Relaxed structures from a DFT study of Ga at the Σ3 (112)[1-10] symmetric tilt grain boundary in fcc Cu

They can include metastable forms and reference structures, such as a clean host or a free molecule. Learned potentials proposed many of the starting structures, and made any amorphous part.

A slab (Cu231Ga), relaxed in r2SCAN with the first 20 atoms held:
232
Lattice="5.0567 6.1932 0 -5.0567 6.1932 0 0 0 54.39" pbc="T T F"
Cu -2.526 3.67 26.237
Cu 0.003 3.67 26.237
Cu 2.531 3.67 26.237
Cu 0.003 9.863 26.237
Cu -3.79 5.796 26.675
Cu -1.262 5.796 26.675
Cu 1.267 5.796 26.675
Cu 3.795 5.796 26.675
Cu -1.262 1.969 27.656
Cu 1.267 1.969 27.656
Cu -1.262 8.162 27.656
Cu 1.267 8.162 27.656
Cu 0.003 0.103 28.703
Cu -1.262 4.193 28.675
Cu 1.267 4.193 28.675
Cu -2.526 6.297 28.703
Cu 0.003 6.297 28.703
Cu 2.531 6.297 28.703
Cu -1.262 10.386 28.675
Cu 1.267 10.386 28.675
Cu -1.285 3.77 6.471
Cu 1.243 3.77 6.471
Cu -1.285 9.963 6.471
Cu 1.243 9.963 6.471
Cu -2.55 5.797 7.099
Cu -0.021 5.797 7.099
Cu 2.507 5.797 7.099
Cu -0.021 11.99 7.099
Cu -1.286 1.647 7.755
Cu 1.242 1.647 7.755
Cu -1.286 7.84 7.755
Cu 1.242 7.84 7.755
Cu -2.55 3.699 8.554
Cu -0.022 3.699 8.554
Cu 2.507 3.699 8.554
Cu -0.022 9.892 8.554
Cu -3.814 5.799 9.267
Cu -1.285 5.799 9.267
Cu 1.243 5.799 9.267
Cu 3.771 5.799 9.267
Cu -0.02 1.662 9.985
Cu -2.549 7.856 9.985
Cu -0.02 7.856 9.985
Cu 2.508 7.856 9.985
Cu -1.283 3.732 10.724
Cu 1.245 3.732 10.724
Cu -1.283 9.925 10.724
Cu 1.245 9.925 10.724
Cu -2.546 5.796 11.454
Cu -0.018 5.796 11.454
Cu 2.511 5.796 11.454
Cu -0.018 11.989 11.454
Cu -1.281 1.666 12.179
Cu 1.247 1.666 12.179
Cu -1.281 7.859 12.179
Cu 1.247 7.859 12.179
Cu -2.545 3.729 12.913
Cu -0.017 3.729 12.913
Cu 2.512 3.729 12.913
Cu -0.017 9.922 12.913
Cu -3.808 5.794 13.645
Cu -1.28 5.794 13.645
Cu 1.248 5.794 13.645
Cu 3.777 5.794 13.645
Cu -0.014 1.664 14.371
Cu -2.543 7.857 14.371
Cu -0.014 7.857 14.371
Cu 2.514 7.857 14.371
Cu -1.277 3.727 15.102
Cu 1.251 3.727 15.102
Cu -1.277 9.92 15.102
Cu 1.251 9.92 15.102
Cu -2.54 5.789 15.833
Cu -0.012 5.79 15.833
Cu 2.516 5.789 15.833
Cu -0.012 11.983 15.833
Cu -1.275 1.66 16.56
Cu 1.253 1.66 16.56
Cu -1.275 7.854 16.56
Cu 1.253 7.854 16.56
Cu -2.539 3.723 17.296
Cu -0.011 3.723 17.296
Cu 2.518 3.723 17.296
Cu -0.011 9.917 17.296
Cu -3.802 5.785 18.023
Cu -1.273 5.785 18.023
Cu 1.255 5.785 18.023
Cu 3.784 5.785 18.023
Cu -0.008 1.657 18.746
Cu -2.536 7.85 18.746
Cu -0.008 7.85 18.746
Cu 2.521 7.85 18.746
Cu -1.271 3.72 19.495
Cu 1.258 3.72 19.495
Cu -1.271 9.913 19.495
Cu 1.258 9.913 19.495
Cu -2.534 5.781 20.211
Cu -0.006 5.781 20.211
Cu 2.523 5.781 20.21
Cu -0.006 11.974 20.21
Cu -1.269 1.654 20.929
Cu 1.259 1.654 20.929
Cu -1.269 7.847 20.928
Cu 1.259 7.847 20.929
Cu -2.532 3.715 21.702
Cu -0.004 3.715 21.702
Cu 2.525 3.715 21.702
Cu -0.004 9.909 21.702
Cu -3.795 5.773 22.392
Cu -1.267 5.773 22.392
Cu 1.262 5.773 22.392
Cu 3.79 5.773 22.392
Cu -0.001 1.651 23.104
Cu -2.53 7.844 23.104
Cu -0.001 7.844 23.104
Cu 2.527 7.844 23.104
Cu -1.264 3.71 23.931
Cu 1.264 3.71 23.931
Cu -1.264 9.903 23.931
Cu 1.264 9.903 23.931
Cu -2.528 5.762 24.556
Cu 0.001 5.762 24.556
Cu 2.529 5.762 24.555
Cu 0.001 11.955 24.555
Cu -1.262 1.648 25.266
Cu 1.266 1.648 25.266
Cu -1.263 7.841 25.266
Cu 1.266 7.841 25.266
Cu 0.004 2.364 29.818
Cu -2.525 8.557 29.82
Cu 0.004 8.557 29.82
Cu 2.532 8.557 29.819
Cu -3.789 6.606 30.742
Cu -1.26 6.607 30.741
Cu 1.268 6.606 30.742
Cu 3.796 6.606 30.742
Cu -2.523 4.523 31.044
Cu 0.005 4.523 31.043
Cu 2.533 4.522 31.042
Cu 0.004 10.716 31.042
Cu -1.26 2.553 32.004
Cu 1.269 2.553 32.006
Cu -1.26 8.746 32.006
Cu 1.269 8.746 32.005
Cu 0.003 0.498 32.82
Cu -2.525 6.691 32.819
Cu 0.003 6.691 32.819
Cu 2.532 6.691 32.82
Cu -1.262 4.628 33.361
Cu 1.267 4.628 33.36
Cu -1.262 10.821 33.36
Cu 1.266 10.821 33.359
Cu 0.002 2.591 34.193
Cu -2.526 8.784 34.194
Cu 0.003 8.784 34.194
Cu 2.531 8.784 34.193
Cu -3.791 6.714 34.95
Cu -1.263 6.713 34.951
Cu 1.265 6.713 34.95
Cu 3.794 6.713 34.951
Cu -2.529 4.653 35.603
Cu 0.001 4.652 35.603
Cu 2.528 4.652 35.604
Cu 0 10.846 35.604
Cu -1.265 2.598 36.38
Cu 1.262 2.598 36.379
Cu -1.265 8.79 36.378
Cu 1.265 8.791 36.379
Cu -0.001 0.53 37.116
Cu -2.531 6.723 37.118
Cu -0.002 6.723 37.117
Cu 2.525 6.723 37.115
Cu -3.796 4.663 37.817
Cu -1.267 4.663 37.815
Cu 1.261 4.663 37.817
Cu 3.789 4.662 37.816
Cu -0.003 2.602 38.568
Cu -2.532 8.796 38.563
Cu -0.003 8.796 38.563
Cu 2.526 8.795 38.568
Cu -3.797 6.731 39.299
Cu -1.268 6.731 39.298
Cu 1.261 6.731 39.299
Cu 3.789 6.73 39.294
Cu -2.533 4.668 40.015
Cu -0.005 4.668 40.015
Cu 2.524 4.668 40.018
Cu -0.005 10.861 40.018
Cu -1.27 8.802 40.749
Cu -1.27 2.608 40.755
Cu 1.26 2.608 40.752
Cu 1.257 8.801 40.752
Cu -0.011 0.543 41.478
Cu -2.535 6.737 41.481
Cu -0.007 6.736 41.481
Cu 2.525 6.736 41.478
Cu -3.8 4.674 42.212
Cu -1.272 4.673 42.211
Cu 1.257 4.674 42.212
Cu 3.786 4.674 42.215
Cu -0.007 2.611 42.943
Cu -2.534 8.804 42.944
Cu -0.009 8.804 42.944
Cu 2.519 8.804 42.943
Cu -3.81 6.74 43.66
Cu -1.273 6.736 43.664
Cu 1.264 6.74 43.66
Cu 3.784 6.742 43.674
Cu -2.537 4.667 44.405
Cu -0.008 4.667 44.405
Cu 2.52 4.671 44.408
Cu -0.009 10.864 44.409
Cu -1.274 2.62 45.13
Cu 1.253 2.612 45.133
Cu -1.274 8.807 45.136
Cu 1.255 8.805 45.133
Cu -0.009 0.517 45.845
Cu -2.542 6.712 45.818
Cu -0.01 6.711 45.818
Cu 2.514 6.71 45.845
Cu -3.804 4.658 46.63
Cu 1.25 4.659 46.631
Cu 3.78 4.666 46.646
Cu -1.277 4.67 46.657
Cu -0.014 2.611 47.298
Cu -2.546 8.825 47.305
Cu -0.007 8.825 47.305
Cu 2.519 8.804 47.296
Cu -3.79 6.777 47.933
Cu 1.238 6.779 47.934
Cu 3.781 6.78 47.927
Ga -1.276 6.8 48.05

A slab (Cu231Ga), relaxed in r2SCAN with the first 20 atoms held:
232
Lattice="5.0567 6.1932 0 -5.0567 6.1932 0 0 0 54.39" pbc="T T F"
Cu -2.526 3.67 26.237
Cu 0.003 3.67 26.237
Cu 2.531 3.67 26.237
Cu 0.003 9.863 26.237
Cu -3.79 5.796 26.675
Cu -1.262 5.796 26.675
Cu 1.267 5.796 26.675
Cu 3.795 5.796 26.675
Cu -1.262 1.969 27.656
Cu 1.267 1.969 27.656
Cu -1.262 8.162 27.656
Cu 1.267 8.162 27.656
Cu 0.003 0.103 28.703
Cu -1.262 4.193 28.675
Cu 1.267 4.193 28.675
Cu -2.526 6.297 28.703
Cu 0.003 6.297 28.703
Cu 2.531 6.297 28.703
Cu -1.262 10.386 28.675
Cu 1.267 10.386 28.675
Cu -1.269 3.771 6.472
Cu 1.259 3.771 6.471
Cu -1.269 9.965 6.471
Cu 1.259 9.964 6.472
Cu -2.534 5.798 7.1
Cu -0.005 5.798 7.1
Cu 2.523 5.798 7.1
Cu -0.005 11.992 7.1
Cu -1.27 1.648 7.755
Cu 1.258 1.648 7.755
Cu -1.27 7.841 7.755
Cu 1.258 7.842 7.755
Cu -2.534 3.7 8.555
Cu -0.006 3.7 8.555
Cu 2.523 3.7 8.555
Cu -0.006 9.893 8.555
Cu -3.798 5.8 9.267
Cu -1.27 5.8 9.267
Cu 1.259 5.8 9.267
Cu 3.787 5.8 9.267
Cu -0.005 1.664 9.986
Cu -2.533 7.857 9.986
Cu -0.005 7.857 9.986
Cu 2.523 7.857 9.986
Cu -1.268 3.733 10.725
Cu 1.26 3.733 10.724
Cu -1.268 9.926 10.724
Cu 1.26 9.926 10.724
Cu -2.531 5.797 11.454
Cu -0.003 5.797 11.454
Cu 2.526 5.797 11.454
Cu -0.003 11.99 11.454
Cu -1.267 1.667 12.179
Cu 1.262 1.667 12.179
Cu -1.267 7.86 12.179
Cu 1.262 7.86 12.179
Cu -2.531 3.73 12.913
Cu -0.003 3.73 12.913
Cu 2.526 3.73 12.913
Cu -0.003 9.924 12.913
Cu -3.795 5.795 13.645
Cu -1.266 5.795 13.645
Cu 1.262 5.795 13.645
Cu 3.791 5.795 13.645
Cu -0.001 1.665 14.372
Cu -2.529 7.858 14.372
Cu -0.001 7.858 14.372
Cu 2.527 7.858 14.372
Cu -1.264 3.728 15.102
Cu 1.264 3.728 15.103
Cu -1.264 9.921 15.103
Cu 1.264 9.921 15.102
Cu -2.528 5.79 15.834
Cu 0 5.79 15.834
Cu 2.529 5.79 15.834
Cu 0 11.984 15.833
Cu -1.264 1.661 16.56
Cu 1.264 1.661 16.56
Cu -1.264 7.854 16.56
Cu 1.265 7.855 16.56
Cu -2.528 3.724 17.296
Cu 0 3.724 17.297
Cu 2.529 3.724 17.296
Cu 0 9.918 17.296
Cu -3.791 5.786 18.023
Cu -1.263 5.786 18.023
Cu 1.266 5.786 18.023
Cu 3.794 5.786 18.023
Cu 0.002 1.658 18.746
Cu -2.526 7.851 18.746
Cu 0.002 7.851 18.746
Cu 2.531 7.851 18.746
Cu -1.262 3.721 19.495
Cu 1.267 3.721 19.495
Cu -1.262 9.914 19.495
Cu 1.267 9.914 19.495
Cu -2.526 5.782 20.211
Cu 0.003 5.782 20.211
Cu 2.531 5.782 20.211
Cu 0.002 11.975 20.211
Cu -1.261 1.655 20.929
Cu 1.267 1.655 20.929
Cu -1.261 7.848 20.929
Cu 1.267 7.848 20.929
Cu -2.525 3.716 21.702
Cu 0.003 3.716 21.702
Cu 2.532 3.716 21.702
Cu 0.003 9.909 21.702
Cu -3.789 5.774 22.392
Cu -1.261 5.774 22.392
Cu 1.268 5.774 22.392
Cu 3.796 5.774 22.392
Cu 0.004 1.651 23.104
Cu -2.524 7.845 23.105
Cu 0.004 7.845 23.104
Cu 2.533 7.845 23.105
Cu -1.26 3.711 23.931
Cu 1.268 3.711 23.931
Cu -1.26 9.904 23.931
Cu 1.268 9.904 23.931
Cu -2.524 5.763 24.556
Cu 0.004 5.763 24.556
Cu 2.533 5.762 24.555
Cu 0.004 11.956 24.555
Cu -1.258 1.648 25.266
Cu 1.27 1.648 25.266
Cu -1.258 7.841 25.266
Cu 1.27 7.841 25.266
Cu 0.004 2.363 29.82
Cu -2.524 8.556 29.82
Cu 0.004 8.556 29.82
Cu 2.532 8.556 29.82
Cu -3.789 6.603 30.742
Cu -1.26 6.603 30.742
Cu 1.268 6.603 30.742
Cu 3.796 6.603 30.741
Cu -2.524 4.519 31.046
Cu 0.005 4.519 31.045
Cu 2.533 4.519 31.044
Cu 0.005 10.713 31.045
Cu -1.26 2.548 32.006
Cu 1.269 2.549 32.007
Cu -1.26 8.742 32.007
Cu 1.269 8.742 32.007
Cu 0.003 0.491 32.819
Cu -2.525 6.685 32.819
Cu 0.004 6.685 32.819
Cu 2.532 6.685 32.82
Cu -1.261 4.621 33.362
Cu 1.267 4.621 33.362
Cu -1.262 10.815 33.362
Cu 1.267 10.815 33.362
Cu 0.003 2.583 34.195
Cu -2.526 8.776 34.196
Cu 0.002 8.776 34.195
Cu 2.531 8.776 34.194
Cu -3.791 6.704 34.951
Cu -1.263 6.704 34.951
Cu 1.265 6.704 34.951
Cu 3.794 6.704 34.951
Cu -2.528 4.643 35.606
Cu 0 4.643 35.605
Cu 2.528 4.643 35.605
Cu 0 10.836 35.605
Cu -1.265 2.588 36.38
Cu 1.263 2.587 36.381
Cu -1.264 8.78 36.381
Cu 1.264 8.781 36.38
Cu -0.003 0.52 37.118
Cu -2.53 6.713 37.117
Cu -0.001 6.713 37.118
Cu 2.526 6.712 37.117
Cu -3.796 4.652 37.819
Cu -1.267 4.652 37.819
Cu 1.261 4.652 37.818
Cu 3.789 4.652 37.818
Cu -0.003 2.591 38.567
Cu -2.531 8.784 38.566
Cu -0.003 8.784 38.566
Cu 2.525 8.784 38.567
Cu -3.795 6.719 39.299
Cu -1.268 6.719 39.298
Cu 1.262 6.718 39.299
Cu 3.788 6.718 39.3
Cu -2.533 4.657 40.019
Cu -0.003 4.657 40.019
Cu 2.524 4.655 40.02
Cu -0.006 10.85 40.019
Cu -1.27 2.596 40.752
Cu 1.258 2.596 40.752
Cu -1.269 8.789 40.752
Cu 1.259 8.789 40.753
Cu -0.008 0.531 41.482
Cu -2.535 6.725 41.484
Cu -0.005 6.724 41.482
Cu 2.522 6.723 41.484
Cu -3.801 4.661 42.213
Cu -1.27 4.661 42.213
Cu 1.258 4.661 42.218
Cu 3.785 4.661 42.218
Cu -0.009 2.6 42.942
Cu -2.536 8.794 42.941
Cu -0.006 8.793 42.943
Cu 2.521 8.79 42.944
Cu -3.804 6.726 43.666
Cu -1.268 6.726 43.666
Cu 1.256 6.729 43.671
Cu 3.784 6.729 43.671
Cu -2.537 4.652 44.398
Cu -0.006 4.656 44.413
Cu 2.52 4.662 44.415
Cu -0.011 10.85 44.413
Cu -1.27 2.607 45.135
Cu 1.259 2.6 45.131
Cu -1.28 8.794 45.132
Cu 1.251 8.8 45.135
Cu -0.013 0.504 45.838
Cu -2.539 6.692 45.818
Cu -0.009 6.698 45.838
Cu 2.518 6.705 45.841
Cu -3.799 4.656 46.637
Cu -1.282 4.656 46.638
Cu 1.246 4.657 46.658
Cu 3.785 4.657 46.658
Cu -0.02 2.616 47.312
Cu -0.004 8.81 47.313
Cu 2.517 8.806 47.301
Ga -2.54 8.883 47.52
Cu -3.801 6.781 47.921
Cu -1.279 6.78 47.921
Cu 1.254 6.783 47.927
Cu 3.78 6.782 47.926

A slab (Cu231Ga), relaxed in r2SCAN with the first 20 atoms held:
232
Lattice="5.0567 6.1932 0 -5.0567 6.1932 0 0 0 54.39" pbc="T T F"
Cu -2.526 3.67 26.237
Cu 0.003 3.67 26.237
Cu 2.531 3.67 26.237
Cu 0.003 9.863 26.237
Cu -3.79 5.796 26.675
Cu -1.262 5.796 26.675
Cu 1.267 5.796 26.675
Cu 3.795 5.796 26.675
Cu -1.262 1.969 27.656
Cu 1.267 1.969 27.656
Cu -1.262 8.162 27.656
Cu 1.267 8.162 27.656
Cu 0.003 0.103 28.703
Cu -1.262 4.193 28.675
Cu 1.267 4.193 28.675
Cu -2.526 6.297 28.703
Cu 0.003 6.297 28.703
Cu 2.531 6.297 28.703
Cu -1.262 10.386 28.675
Cu 1.267 10.386 28.675
Cu -1.274 10.015 6.441
Cu -1.275 3.746 6.466
Cu 1.256 3.768 6.46
Cu 1.251 9.964 6.46
Cu -2.547 5.772 7.09
Cu -0.003 5.772 7.089
Cu 2.516 5.807 7.097
Cu -0.01 12 7.098
Ga -1.276 7.834 7.578
Cu 1.263 7.84 7.748
Cu -1.275 1.644 7.759
Cu 1.244 1.644 7.75
Cu 2.515 3.706 8.55
Cu -0.008 9.899 8.55
Cu -2.538 3.695 8.555
Cu -0.011 3.694 8.555
Cu -3.803 5.793 9.273
Cu -1.274 5.784 9.28
Cu 1.257 5.795 9.273
Cu 3.784 5.798 9.266
Cu -0.006 1.659 9.987
Cu -2.532 7.853 9.984
Cu -0.012 7.854 9.984
Cu 2.519 7.853 9.987
Cu -1.272 3.728 10.731
Cu 1.256 3.727 10.725
Cu -1.272 9.926 10.722
Cu 1.257 9.921 10.725
Cu -2.537 5.794 11.459
Cu -0.005 5.795 11.459
Cu 2.522 5.794 11.456
Cu -0.008 11.987 11.457
Cu -1.271 1.664 12.181
Cu 1.257 1.665 12.181
Cu -1.271 7.858 12.181
Cu 1.258 7.859 12.18
Cu -2.534 3.729 12.917
Cu -0.007 3.729 12.916
Cu 2.523 3.727 12.912
Cu -0.007 9.92 12.912
Cu -3.799 5.791 13.647
Cu -1.269 5.792 13.648
Cu 1.26 5.791 13.647
Cu 3.787 5.792 13.647
Cu -0.004 1.661 14.371
Cu -2.533 7.854 14.372
Cu -0.003 7.854 14.371
Cu 2.524 7.854 14.371
Cu -1.267 3.723 15.105
Cu 1.261 3.724 15.103
Cu -1.268 9.917 15.101
Cu 1.26 9.917 15.103
Cu -2.532 5.787 15.835
Cu -0.003 5.787 15.834
Cu 2.525 5.787 15.835
Cu -0.004 11.98 15.835
Cu -1.268 1.658 16.561
Cu 1.261 1.657 16.561
Cu -1.267 7.851 16.56
Cu 1.261 7.851 16.562
Cu -2.532 3.721 17.297
Cu -0.002 3.72 17.296
Cu 2.526 3.72 17.296
Cu -0.003 9.914 17.297
Cu -3.795 5.783 18.025
Cu -1.267 5.782 18.023
Cu 1.262 5.782 18.024
Cu 3.791 5.783 18.025
Cu -0.001 1.655 18.747
Cu -2.529 7.849 18.747
Cu -0.001 7.848 18.747
Cu 2.527 7.847 18.746
Cu -1.265 3.717 19.494
Cu 1.263 3.718 19.495
Cu -1.265 9.911 19.495
Cu 1.263 9.911 19.495
Cu -2.528 5.779 20.211
Cu -0.001 5.779 20.211
Cu 2.528 5.779 20.211
Cu 0 11.972 20.211
Cu -1.264 1.652 20.929
Cu 1.265 1.652 20.929
Cu -1.264 7.845 20.929
Cu 1.265 7.845 20.929
Cu -2.528 3.714 21.702
Cu 0 3.714 21.702
Cu 2.529 3.714 21.703
Cu 0.001 9.907 21.702
Cu -3.791 5.772 22.392
Cu -1.263 5.772 22.393
Cu 1.266 5.771 22.392
Cu 3.794 5.772 22.392
Cu 0.002 1.649 23.105
Cu -2.526 7.843 23.105
Cu 0.003 7.842 23.104
Cu 2.53 7.843 23.105
Cu -1.262 3.709 23.93
Cu 1.267 3.709 23.93
Cu -1.262 9.902 23.931
Cu 1.266 9.902 23.93
Cu -2.525 5.761 24.556
Cu 0.003 5.761 24.556
Cu 2.532 5.761 24.555
Cu 0.003 11.955 24.556
Cu -1.26 1.647 25.266
Cu 1.269 1.647 25.266
Cu -1.259 7.84 25.266
Cu 1.269 7.841 25.266
Cu 0.004 2.364 29.819
Cu -2.525 8.557 29.82
Cu 0.004 8.557 29.82
Cu 2.532 8.557 29.82
Cu -3.789 6.605 30.742
Cu -1.26 6.606 30.742
Cu 1.268 6.605 30.742
Cu 3.797 6.606 30.743
Cu -2.524 4.521 31.042
Cu 0.005 4.521 31.041
Cu 2.533 4.521 31.042
Cu 0.005 10.715 31.042
Cu -1.259 2.552 32.007
Cu 1.269 2.552 32.006
Cu -1.259 8.745 32.007
Cu 1.269 8.745 32.007
Cu 0.004 0.496 32.821
Cu -2.525 6.69 32.82
Cu 0.003 6.689 32.82
Cu 2.532 6.689 32.82
Cu -1.262 4.626 33.359
Cu 1.266 4.626 33.36
Cu -1.262 10.82 33.359
Cu 1.267 10.819 33.36
Cu 0.002 2.589 34.194
Cu -2.526 8.782 34.195
Cu 0.002 8.782 34.195
Cu 2.531 8.782 34.194
Cu -3.792 6.711 34.951
Cu -1.263 6.711 34.951
Cu 1.265 6.711 34.951
Cu 3.794 6.711 34.952
Cu -2.528 4.65 35.604
Cu 0 4.65 35.604
Cu 2.528 4.65 35.604
Cu 0 10.843 35.604
Cu -1.265 2.596 36.381
Cu 1.264 2.595 36.381
Cu -1.265 8.789 36.381
Cu 1.264 8.789 36.381
Cu -0.002 0.528 37.118
Cu -2.531 6.721 37.118
Cu -0.002 6.721 37.117
Cu 2.526 6.721 37.118
Cu -3.796 4.661 37.817
Cu -1.268 4.66 37.817
Cu 1.261 4.661 37.817
Cu 3.789 4.661 37.817
Cu -0.003 2.6 38.567
Cu -2.531 8.793 38.567
Cu -0.003 8.793 38.567
Cu 2.525 8.793 38.567
Cu -3.797 6.728 39.3
Cu -1.268 6.728 39.299
Cu 1.26 6.729 39.3
Cu 3.788 6.728 39.299
Cu -2.534 4.666 40.017
Cu -0.005 4.666 40.016
Cu 2.522 4.667 40.017
Cu -0.006 10.86 40.017
Cu -1.271 2.605 40.752
Cu 1.258 2.605 40.752
Cu -1.271 8.799 40.753
Cu 1.257 8.799 40.753
Cu -0.008 0.54 41.484
Cu -2.536 6.733 41.484
Cu -0.008 6.733 41.484
Cu 2.521 6.733 41.484
Cu -3.8 4.671 42.214
Cu -1.272 4.671 42.214
Cu 1.257 4.671 42.214
Cu 3.785 4.671 42.214
Cu -0.008 2.608 42.942
Cu -2.536 8.802 42.942
Cu -0.008 8.802 42.942
Cu 2.52 8.801 42.942
Cu -3.802 6.737 43.672
Cu -1.274 6.737 43.672
Cu 1.255 6.737 43.672
Cu 3.783 6.737 43.672
Cu -2.54 4.669 44.409
Cu -0.011 4.668 44.41
Cu 2.518 4.669 44.41
Cu -0.011 10.862 44.409
Cu -1.276 2.612 45.128
Cu 1.252 2.613 45.128
Cu -1.276 8.806 45.129
Cu 1.252 8.805 45.128
Cu -0.012 0.512 45.841
Cu -2.54 6.706 45.841
Cu -0.011 6.706 45.842
Cu 2.517 6.705 45.842
Cu -1.277 4.654 46.641
Cu 1.252 4.654 46.641
Cu 3.781 4.654 46.641
Cu 1.252 10.848 46.641
Cu -0.011 2.611 47.296
Cu -2.54 8.805 47.296
Cu -0.011 8.804 47.296
Cu 2.517 8.804 47.296
Cu -3.804 6.778 47.925
Cu -1.275 6.778 47.925
Cu 1.253 6.778 47.925
Cu 3.781 6.778 47.925
